Calculated properties

gas-phase ligand exchange Ir(acac)(cod) + SiH(CH3)3 → IrH(cod) + Si(CH3)3(OC(CH3)(CHC(CH3)(O))), acac: acetylacetonate, cod: 1,5-cyclooctadiene by ωB97X-D3(BJ) => distance between the Ir and O atoms of the reacting bond in the first reactant 2.06 angstrom, Mayer bond order of the reacting Ir-O bond in the first reactant 0.87, Hirshfeld partial charge on the Ir atom of the first reactant 0.20 e, second reactant's reacting Si–H bond length 1.49 angstrom, Mayer bond index for the Si-H bond that reacts in the second reactant 0.94, q_Hirshfeld(Si) in reactant 2 0.36 e
gas-phase protolysis Ir(acac)(cod) + (CH3)3CNH2 → Ir((CH3)3CNH)(cod) + Hacac, Hacac: acetylacetone (enol), acac: acetylacetonate, cod: 1,5-cyclooctadiene by ωB97X-D3(BJ) => distance between the Ir and O atoms of the reacting bond in the first reactant 2.06 angstrom, Mayer bond order of the reacting Ir-O bond in the first reactant 0.87, Hirshfeld partial charge on the Ir atom of the first reactant 0.20 e, second reactant's reacting H–N bond length 1.02 angstrom, Mayer bond index for the H-N bond that reacts in the second reactant 0.99